{"formula": "Ga vacancy near the Si₃N₄ interface on both polar faces of Al₀.₂₅Ga₀.₇₅N", "case": "d = 3.2 Å from interface 1 on the Al₀.₂₅Ga₀.₇₅N side, metal-polar Al₀.₂₅Ga₀.₇₅N (0001) contacting Si₃N₄, 4×N coordination", "xc": "HSE06", "remark": "one site in one model; a metastable level; a broken-symmetry spin state; this method missed its lab check", "vertical charge transition level above the Al₀.₂₅Ga₀.₇₅N VBM (charge +1 → 0) [eV]": 1.37, "reorganization energy in the final charge state, q = +1 → 0 [eV]": 0.45, "vertical charge transition level above the Al₀.₂₅Ga₀.₇₅N VBM (charge 0 → +1) [eV]": 0.34, "reorganization energy in the final charge state, q = 0 → +1 [eV]": 0.58, "mass-weighted displacement ΔQ between charge states +1 and 0 [amu^½ Å]": 2.0}
{"formula": "O_i near the SiO₂/Al₀.₂₅Ga₀.₇₅N interface, both polar faces of Al₀.₂₅Ga₀.₇₅N", "case": "2.4 Å into the Al0.25Ga0.75N from interface 2, the N face, (000-1), of Al0.25Ga0.75N against SiO2, bonded to 2 Al + 2 Ga at charge +2, bonded to 2 Al + 1 Ga at charge -2", "xc": "HSE06", "remark": "one site in one model; a metastable level; includes a wider rearrangement of the stack; the defect moves or rebonds away from this site; its depth differs with its charge; this method missed its lab check; includes rebonding", "vertical charge transition level above the Al₀.₂₅Ga₀.₇₅N VBM (charge +1 → 0) [eV]": 3.06, "reorganization energy in the final charge state, q = +1 → 0 [eV]": 1.62, "mass-weighted displacement ΔQ between charge states +1 and 0 [amu^½ Å]": 13.2}